{"compound": "RbKZnGe", "space_group": "Amm2", "system": "Pb substituting for K, 1 in 8", "method": "r²SCAN", "lattice parameter a [Å]": 6.087, "unit-cell parameter b [Å]": 10.62, "lattice constant c [Å]": 8.056, "average distance from the impurity site to the 15 nearest atoms [Å]": 3.778, "volume change per atom [%]": -1.087}
{"compound": "HfS3SnTe", "space_group": "Cm, No. 8", "method": "r²SCAN+D3(BJ)", "lattice parameter a [Å]": 25.43, "unit-cell parameter b [Å]": 3.753, "lattice constant c [Å]": 6.456}
{"compound": "AlO6Pb2Ta", "space_group": "R-3, No. 148", "system": "germanium at the aluminum position (Ge_{Al}), 1 in every 4 substituted", "method": "GGA-PBEsol", "lattice parameter a [Å]": 5.543, "lattice constant c [Å]": 13.59, "average distance from the impurity site to the 6 nearest atoms [Å]": 1.909, "volume change per atom [%]": 0.560}
{"compound": "strontium orthogermanate (Sr2GeO4)", "space_group": "P21/c, No. 14", "system": "hydrogen at the oxygen position (H_{O}) (site 3 of 4), 1 in every 16 substituted", "method": "HSE", "lattice parameter a [Å]": 5.865, "unit-cell parameter b [Å]": 7.201, "lattice constant c [Å]": 11.24, "d_avg (doped site to nearest atom) [Å]": 1.815, "volume change per atom [%]": 0.101}
{"compound": "La6Al7", "space_group": "R-3m", "system": "Y substituting for La (16-fold site), 1 in 12", "method": "GGA-PBEsol", "lattice parameter a [Å]": 5.770, "lattice constant c [Å]": 32.48, "average distance from the impurity site to the 16 nearest atoms [Å]": 3.356, "volume change per atom [%]": -1.081}
{"compound": "thallium hexafluorogermanate (Tl2GeF6)", "space_group": "Fm-3m, No. 225", "method": "r²SCAN", "lattice parameter a [Å]": 8.502, "theoretical density [g cm⁻³]": 6.436, "mean NN distance [Å]": 2.082, "smallest interatomic separation [Å]": 1.814}
{"compound": "FeSb2Se4", "space_group": "P-1, No. 2", "system": "phosphorus at the selenium position (P_{Se}) (site 2 of 4), 1 in every 16 substituted", "method": "GGA-PBEsol", "remark": "not the ground state; doubtful", "lattice parameter a [Å]": 3.861, "unit-cell parameter b [Å]": 6.553, "lattice constant c [Å]": 13.16, "d_avg (doped site to nearest atom) [Å]": 2.218, "volume change per atom [%]": -3.640}
{"compound": "stannite CdCu2SiTe4", "method": "r²SCAN", "lattice parameter a [Å]": 6.151, "lattice constant c [Å]": 11.84, "experiment": "a = 6.12, c = 11.79 Å (tetragonal)"}
{"compound": "CdO4Rb2Zn2", "space_group": "C2/m, No. 12", "method": "r²SCAN", "lattice parameter a [Å]": 13.86, "unit-cell parameter b [Å]": 3.394, "lattice constant c [Å]": 6.436}
{"compound": "In2GaSb3", "space_group": "P21", "system": "Al substituting for Ga, 1 in 4", "method": "r²SCAN", "lattice parameter a [Å]": 4.517, "unit-cell parameter b [Å]": 7.455, "lattice constant c [Å]": 11.97, "average distance from the impurity site to the 4 nearest atoms [Å]": 2.688, "volume change per atom [%]": 0.086}
{"compound": "Ca3OSi", "space_group": "Imma, No. 74", "system": "hydrogen at the oxygen position (H_{O}), 1 in every 6 substituted", "method": "r²SCAN", "lattice parameter a [Å]": 6.649, "unit-cell parameter b [Å]": 9.422, "lattice constant c [Å]": 6.682, "average distance from the impurity site to the 6 nearest atoms [Å]": 2.451, "volume change per atom [%]": 0.901}
{"compound": "CuSi4Zr2", "space_group": "Cmcm, No. 63", "method": "r²SCAN", "lattice parameter a [Å]": 3.690, "unit-cell parameter b [Å]": 33.03, "lattice constant c [Å]": 3.675}